formula	space group	case	functional	remark	result
Cs3HSe2O8	C2/m	conduction-band electrons	HSE06 + spin-orbit coupling	-	Seebeck coefficient at 600 K and a carrier concentration of 1e+18 cm⁻³ -497 μV/K; Seebeck coefficient at 600 K and a carrier concentration of 1e+19 cm⁻³ -302 μV/K; Seebeck coefficient at 600 K and a carrier concentration of 1e+20 cm⁻³ -127 μV/K
Ca3SiN3F	C2/c	holes	HSE06 + spin-orbit coupling	-	Seebeck coefficient at 600 K and a carrier concentration of 1e+18 cm⁻³ 778 μV/K; Seebeck coefficient at 600 K and a carrier concentration of 1e+19 cm⁻³ 579 μV/K; Seebeck coefficient at 600 K and a carrier concentration of 1e+20 cm⁻³ 382 μV/K; Seebeck coefficient at 600 K and a carrier concentration of 1e+21 cm⁻³ 190 μV/K
Cu2CdGeTe3S	Cm	conduction-band electrons	r2SCAN + spin-orbit coupling	The undoped crystal's own electrons and holes change the coefficient by 10 μV/K or more up to 10¹⁸ per cm³ at 300 K, up to 10¹⁹ at 600 K and up to 10¹⁹ at 900 K, and the second set's often at heavier doping and lower temperature too. Those values hang on the gap, and on giving electrons and holes the same relaxation time. r2SCAN usually makes a gap too narrow. HSE06 gives these bands a gap of 0.66 eV	Seebeck coefficient at 600 K and a carrier concentration of 1e+18 cm⁻³ -96 μV/K; Seebeck coefficient at 600 K and a carrier concentration of 1e+19 cm⁻³ -196 μV/K; Seebeck coefficient at 600 K and a carrier concentration of 1e+20 cm⁻³ -109 μV/K
Sn2P2Se6	P21/c	holes	r2SCAN + spin-orbit coupling	The undoped crystal's own electrons and holes change the coefficient by 10 μV/K or more up to 10¹⁸ per cm³ at 900 K, and the second set's often at heavier doping and lower temperature too. Those values hang on the gap, and on giving electrons and holes the same relaxation time. r2SCAN usually makes a gap too narrow. HSE06 gives these bands a gap of 1.67 eV	Seebeck coefficient at 600 K and a carrier concentration of 1e+18 cm⁻³ 673 μV/K; Seebeck coefficient at 600 K and a carrier concentration of 1e+19 cm⁻³ 475 μV/K; Seebeck coefficient at 600 K and a carrier concentration of 1e+20 cm⁻³ 282 μV/K; Seebeck coefficient at 600 K and a carrier concentration of 1e+21 cm⁻³ 114 μV/K
MgAu2O4	I41/a	conduction-band electrons	r2SCAN + spin-orbit coupling	-	Seebeck coefficient at 600 K and a carrier concentration of 1e+18 cm⁻³ -770 μV/K; Seebeck coefficient at 600 K and a carrier concentration of 1e+19 cm⁻³ -572 μV/K; Seebeck coefficient at 600 K and a carrier concentration of 1e+20 cm⁻³ -374 μV/K; Seebeck coefficient at 600 K and a carrier concentration of 1e+21 cm⁻³ -183 μV/K
SiO2	I-42d	conduction-band electrons	r2SCAN + spin-orbit coupling	-	Seebeck coefficient at 600 K and a carrier concentration of 1e+18 cm⁻³ -506 μV/K; Seebeck coefficient at 600 K and a carrier concentration of 1e+19 cm⁻³ -310 μV/K; Seebeck coefficient at 600 K and a carrier concentration of 1e+20 cm⁻³ -133 μV/K
Ag2HgSiO4	Fmm2	holes	HSE06 + spin-orbit coupling	-	Seebeck coefficient at 600 K and a carrier concentration of 1e+18 cm⁻³ 744 μV/K; Seebeck coefficient at 600 K and a carrier concentration of 1e+19 cm⁻³ 546 μV/K; Seebeck coefficient at 600 K and a carrier concentration of 1e+20 cm⁻³ 350 μV/K; Seebeck coefficient at 600 K and a carrier concentration of 1e+21 cm⁻³ 170 μV/K
YCu3S3	P-31m	holes	r2SCAN + spin-orbit coupling	-	Seebeck coefficient at 600 K and a carrier concentration of 1e+18 cm⁻³ 635 μV/K; Seebeck coefficient at 600 K and a carrier concentration of 1e+19 cm⁻³ 438 μV/K; Seebeck coefficient at 600 K and a carrier concentration of 1e+20 cm⁻³ 251 μV/K; Seebeck coefficient at 600 K and a carrier concentration of 1e+21 cm⁻³ 117 μV/K
Zn3Mo2O9	P21/m	holes	HSE06 + spin-orbit coupling	-	Seebeck coefficient at 600 K and a carrier concentration of 1e+18 cm⁻³ 696 μV/K; Seebeck coefficient at 600 K and a carrier concentration of 1e+19 cm⁻³ 498 μV/K; Seebeck coefficient at 600 K and a carrier concentration of 1e+20 cm⁻³ 301 μV/K; Seebeck coefficient at 600 K and a carrier concentration of 1e+21 cm⁻³ 113 μV/K
Na3MoO3N	Pmn21	electrons	HSE06 + spin-orbit coupling	-	Seebeck coefficient at 600 K and a carrier concentration of 1e+18 cm⁻³ -672 μV/K; Seebeck coefficient at 600 K and a carrier concentration of 1e+19 cm⁻³ -475 μV/K; Seebeck coefficient at 600 K and a carrier concentration of 1e+20 cm⁻³ -287 μV/K; Seebeck coefficient at 600 K and a carrier concentration of 1e+21 cm⁻³ -142 μV/K
Sr2Mg2As3	C2/m	holes	r2SCAN + spin-orbit coupling	The undoped crystal's own electrons and holes change the coefficient by 10 μV/K or more up to 10¹⁸ per cm³ at 600 K and up to 10¹⁹ at 900 K, and the second set's often at heavier doping and lower temperature too. Those values hang on the gap, and on giving electrons and holes the same relaxation time. r2SCAN usually makes a gap too narrow. HSE06 gives these bands a gap of 1.00 eV	Seebeck coefficient at 600 K and a carrier concentration of 1e+18 cm⁻³ 563 μV/K; Seebeck coefficient at 600 K and a carrier concentration of 1e+19 cm⁻³ 382 μV/K; Seebeck coefficient at 600 K and a carrier concentration of 1e+20 cm⁻³ 191 μV/K; Seebeck coefficient at 600 K and a carrier concentration of 1e+21 cm⁻³ 22 μV/K
HgZnSe2	Pmn21	electrons	HSE06 + spin-orbit coupling	-	Seebeck coefficient at 600 K and a carrier concentration of 1e+18 cm⁻³ -269 μV/K; Seebeck coefficient at 600 K and a carrier concentration of 1e+19 cm⁻³ -111 μV/K